First-principles data

Crystal, System, Theory, Remark, O 1s BE shift (initial state only) vs. mean O BE of the defect-free film [eV], Initial-state O 1s core-level binding energy shift relative to the same atom in the defect-free structure [eV]
amorphous InGaZnO4 of low density (4.75 g/cm³), "O atom (bonded to 2 In and 1 Zn; 3.14 Å from the defect) at an O vacancy with one H 4.1 Å away (charge +1; as H on metal; the missing O was bonded to 2 Ga and 1 Zn; the metals nearest to the vacant site are Zn at 2.0 Å, Ga at 2.5 Å, Ga at 3.3 Å, In at 3.6 Å and In at 3.7 Å)", r2SCAN, "not checked against measurements; a learned potential made the glass; includes a lasting rearrangement of the glass; without the cell's charged background, about 0.2 eV higher per unit of positive charge; with the core hole its sign may differ", -0.40, 0.02
amorphous In-Ga-Zn oxide (In:Ga:Zn = 3:2:1), "O atom (bonded to 2 In and 1 Ga; 2.75 Å from the defect) at an O vacancy with one H 2.0 Å away (charge -1; as H on metal; the missing O was bonded to 3 In and 1 Ga; the metals nearest to the vacant site are Ga at 1.8 Å, In at 1.8 Å, In at 2.2 Å, In at 2.4 Å and Ga at 3.8 Å)", r2SCAN, "not checked against measurements; a learned potential made the glass; it may ionize in a larger cell; metals trap two of the electrons, and in HSE06 such forms are almost never as stable as charge +1; without the cell's charged background, about 0.2 eV higher per unit of positive charge; with the core hole its sign may differ", -0.57, -0.28
non-crystalline In-Zn oxide of metal composition In:Zn = 5:1, "O atom (bonded to 3 In and 1 Zn; 2.64 Å from the defect) at an O vacancy holding one H (charge +1; as H on metal; the missing O was bonded to 3 In and 1 Zn; nearest metals In at 1.8 Å, In at 2.0 Å, Zn at 2.2 Å, In at 2.4 Å and In at 3.4 Å)", r2SCAN, "not checked against measurements; a learned potential made the glass; includes a lasting rearrangement of the glass; without the cell's charged background, about 0.2 eV higher per unit of positive charge; with the core hole its sign may differ", 0.21, 0.11
amorphous Ga-Zn oxide (Ga:Zn = 2:1), "O atom (bonded to 2 Ga and 1 Zn; 3.71 Å from the defect) at interstitial H (charge -1; as a hydroxyl; nearest metals Zn at 2.3 Å, Ga at 2.4 Å, Ga at 2.5 Å, Zn at 2.6 Å and Ga at 3.3 Å)", r2SCAN, "not checked against measurements; a learned potential made the glass; it may ionize in a larger cell; metals trap two of the electrons; without the cell's charged background, about 0.2 eV higher per unit of positive charge; with the core hole its sign may differ", -0.43, -0.46
amorphous In-Ga-Zn oxide (In:Ga:Zn = 5:1:3), "O atom (bonded to 2 In, 1 Ga and 1 Zn; 3.73 Å from the defect) at interstitial H (charge -1; as a hydroxyl; nearest metals In at 2.5 Å, In at 2.6 Å, In at 2.6 Å, Ga at 2.7 Å and Zn at 3.0 Å)", r2SCAN, "not checked against measurements; a learned potential made the glass; it may ionize in a larger cell; metals trap two of the electrons, and in HSE06 such forms are almost never as stable as charge +1; without the cell's charged background, about 0.2 eV higher per unit of positive charge; with the core hole its sign may differ", 0.12, 0.10
non-crystalline Ga-Zn oxide of metal composition Ga:Zn = 1:2, "O atom (bonded to 2 Ga and 1 Zn; 3.57 Å from the defect) at interstitial H (charge +1; as a hydroxyl; nearest metals Zn at 2.4 Å, Zn at 2.5 Å, Ga at 2.6 Å, Zn at 2.7 Å and Ga at 3.4 Å)", r2SCAN, "not checked against measurements; a learned potential made the glass; includes a lasting rearrangement of the glass; without the cell's charged background, about 0.2 eV higher per unit of positive charge; with the core hole its sign may differ", 0.17, -0.09
amorphous In-Ga-Zn oxide (In:Ga:Zn = 1:4:1), "O atom (bonded to 1 In, 2 Ga and 1 Zn; to 1 In, 1 Ga and 1 Zn without the defect; 2.41 Å from the defect) at interstitial H (charge -1; as H on metal; nearest metals Zn at 1.7 Å, Zn at 1.7 Å, Ga at 2.6 Å, Ga at 3.1 Å and In at 3.3 Å)", r2SCAN, "not checked against measurements; a learned potential made the glass; usually not the lowest form at this charge; without the cell's charged background, about 0.2 eV higher per unit of positive charge; with the core hole its sign may differ", 0.13, -0.05
non-crystalline In-Ga oxide of metal composition In:Ga = 1:2, "O atom (bonded to 3 Ga; 3.16 Å from the defect) at interstitial H (charge +1; as a hydroxyl; nearest metals Ga at 2.5 Å, Ga at 2.7 Å, Ga at 2.7 Å, In at 2.7 Å and Ga at 3.3 Å)", r2SCAN, "not checked against measurements; a learned potential made the glass; without the cell's charged background, about 0.2 eV higher per unit of positive charge; with the core hole its sign may differ", 0.63, 0.10